DFT results

With PBEsol, we obtain for tetragonal La2PdGe2 (I41md) a magnetic moment of 0.00 μB per atom.
Calculations on cubic Mo3Al2C (P4132) with r2SCAN yield a magnetic moment of 0.00 μB per atom.